DFT results

According to DFT (LDA), perovskite-phase BaTiO₃ with 2 yttrium substituted for titanium and 1 oxygen vacancy for every 8 formula units (lowest arrangement found, stress-free, space group P1, pseudocubic axes a ≤ b ≤ c) (remark: the same calculation in r2SCAN+rVV10 missed its lab check) has a soft-mode frequency along a of 291 cm-1, a soft-mode frequency along b of 153 cm-1 and a soft-mode share of the ionic permittivity along a of 0.09.
According to DFT (LDA), a perovskite cell of 8 BaTiO₃ units with co-substitution of 4 Ba by La and 4 Ti by Al (one quasi-random cell, stress-free, space group Cc, pseudocubic axes a ≤ b ≤ c) (remark: the same calculation in r2SCAN+rVV10 missed its lab check) has a soft-mode frequency along a of 161 cm-1, a soft-mode frequency along b of 161 cm-1, a soft-mode frequency along c of 49 cm-1, a soft-mode share of the ionic permittivity along a of 0.16, a soft-mode share of the ionic permittivity along b of 0.16 and a soft-mode share of the ionic permittivity along c of 0.26.
At the DFT (LDA) level, a perovskite cell of 8 CaTiO₃ units with co-substitution of 2 Ca by Na and 2 Ti by Nb (one quasi-random cell, stress-free, space group P1, pseudocubic axes a ≤ b ≤ c) (remark: the same calculation in r2SCAN+rVV10 missed its lab check; the perovskite cell's tilts and polarity may come from its cation order; the cell is polar, so this may be a frozen ferroelectric's response) shows a soft-mode frequency along a of 85 cm-1, a soft-mode frequency along b of 84 cm-1, a soft-mode frequency along c of 108 cm-1, a soft-mode share of the ionic permittivity along a of 0.29, a soft-mode share of the ionic permittivity along b of 0.35 and a soft-mode share of the ionic permittivity along c of 0.09.
At the r2SCAN+rVV10 level, rutile TiO2 with 1 W for Ti and 2 N for O in 16 formula units (lowest arrangement found, stress-free, space group Fmm2, the ideal rutile cell's axes a ≤ b) (remark: this method missed its lab check; the cell is polar, so this may be a frozen ferroelectric's response; undoped rutile TiO2 comes out much too soft) shows a soft-mode frequency along a of 23 cm-1, a soft-mode frequency along b of 23 cm-1, a soft-mode frequency along c of 76 cm-1, a soft-mode share of the ionic permittivity along a of 0.81, a soft-mode share of the ionic permittivity along b of 0.81 and a soft-mode share of the ionic permittivity along c of 0.35.
According to DFT-PBEsol, Ba-substituted rocksalt SrO (8 Ba_Sr per 16-f.u. cell) (one quasi-random cell, stress-free, space group P1, pseudocubic axes a ≤ b ≤ c) (remark: the same calculation in r2SCAN+rVV10 missed its lab check) has a soft-mode frequency along a of 60 cm-1, a soft-mode frequency along b of 65 cm-1, a soft-mode frequency along c of 60 cm-1, a soft-mode share of the ionic permittivity along a of 0.52, a soft-mode share of the ionic permittivity along b of 0.21 and a soft-mode share of the ionic permittivity along c of 0.12.
According to r2SCAN+rVV10, perovskite-phase CaTiO₃ with 1 zinc substituted for titanium and 1 oxygen vacancy for every 8 formula units (lowest arrangement found, stress-free, space group P1, pseudocubic axes a ≤ b ≤ c) (remark: this method missed its lab check; the cell is polar, so this may be a frozen ferroelectric's response) has a soft-mode frequency along a of 99 cm-1, a soft-mode frequency along b of 55 cm-1, a soft-mode frequency along c of 93 cm-1, a soft-mode share of the ionic permittivity along a of 0.25, a soft-mode share of the ionic permittivity along b of 0.27 and a soft-mode share of the ionic permittivity along c of 0.27.
According to DFT-PBEsol, perovskite BaTiO₃ with 1 Ba replaced by Pb in a supercell of 8 formula units (stress-free, space group R3m, pseudocubic axes a ≤ b ≤ c) (remark: the same calculation in r2SCAN+rVV10 missed its lab check; the cell is polar, so this may be a frozen ferroelectric's response) has a soft-mode frequency along a of 48 cm-1, a soft-mode frequency along b of 48 cm-1, a soft-mode frequency along c of 48 cm-1, a soft-mode share of the ionic permittivity along a of 0.22, a soft-mode share of the ionic permittivity along b of 0.22 and a soft-mode share of the ionic permittivity along c of 0.22.
At the DFT-PBEsol level, perovskite CaTiO3 with 4 La for Ca and 4 Sc for Ti in 8 formula units (one quasi-random cell, stress-free, space group P1, pseudocubic axes a ≤ b ≤ c) (remark: the same calculation in r2SCAN+rVV10 missed its lab check; the perovskite cell's tilts and polarity may come from its cation order; the cell is polar, so this may be a frozen ferroelectric's response) shows a soft-mode frequency along a of 133 cm-1, a soft-mode frequency along b of 101 cm-1, a soft-mode frequency along c of 162 cm-1, a soft-mode share of the ionic permittivity along a of 0.14, a soft-mode share of the ionic permittivity along b of 0.28 and a soft-mode share of the ionic permittivity along c of 0.14.
At the DFT-PBEsol level, TiO₂ in the rutile structure with Ti partially replaced by Dy and Ta (1 and 1, respectively, in 16 formula units) (lowest arrangement found, stress-free, space group Cm, the ideal rutile cell's axes a ≤ b) (remark: the same calculation in r2SCAN+rVV10 missed its lab check; the rutile cell can't hold a distortion that may lower it; functionals disagree on how polar it is; undoped rutile TiO2 comes out much too soft) shows a soft-mode frequency along a of 39 cm-1, a soft-mode frequency along b of 39 cm-1, a soft-mode frequency along c of 65 cm-1, a soft-mode share of the ionic permittivity along a of 0.19, a soft-mode share of the ionic permittivity along b of 0.19 and a soft-mode share of the ionic permittivity along c of 0.28.
According to r2SCAN+rVV10, TiO₂ in the rutile structure with Ti partially replaced by Ga and Sb (1 and 1, respectively, in 16 formula units) (lowest arrangement found, stress-free, space group Fmm2, the ideal rutile cell's axes a ≤ b) (remark: this method missed its lab check; the cell is polar, so this may be a frozen ferroelectric's response; undoped rutile TiO2 comes out much too soft) has a soft-mode frequency along a of 52 cm-1, a soft-mode frequency along b of 52 cm-1, a soft-mode frequency along c of 67 cm-1, a soft-mode share of the ionic permittivity along a of 0.31, a soft-mode share of the ionic permittivity along b of 0.31 and a soft-mode share of the ionic permittivity along c of 0.35.
At the DFT (LDA) level, a perovskite cell of 8 CaTiO₃ units with co-substitution of 3 Ca by Nd and 3 Ti by Al (one quasi-random cell, stress-free, space group P1, pseudocubic axes a ≤ b ≤ c) (remark: the same calculation in r2SCAN+rVV10 missed its lab check; the perovskite cell's tilts and polarity may come from its cation order; the cell is polar, so this may be a frozen ferroelectric's response) shows a soft-mode frequency along a of 127 cm-1, a soft-mode frequency along b of 110 cm-1, a soft-mode frequency along c of 110 cm-1, a soft-mode share of the ionic permittivity along a of 0.14, a soft-mode share of the ionic permittivity along b of 0.11 and a soft-mode share of the ionic permittivity along c of 0.06.
According to DFT-PBEsol, TiO₂ in the rutile structure with Ti partially replaced by Mg and Sb (1 and 2, respectively, in 16 formula units) (lowest arrangement found, stress-free, space group P1, the ideal rutile cell's axes a ≤ b) (remark: the same calculation in r2SCAN+rVV10 missed its lab check; the rutile cell can't hold a distortion that may lower it; functionals disagree on whether it's polar; the cell is polar, so this may be a frozen ferroelectric's response; undoped rutile TiO2 comes out much too soft) has a soft-mode frequency along a of 76 cm-1, a soft-mode frequency along b of 76 cm-1, a soft-mode frequency along c of 46 cm-1, a soft-mode share of the ionic permittivity along a of 0.17, a soft-mode share of the ionic permittivity along b of 0.22 and a soft-mode share of the ionic permittivity along c of 0.81.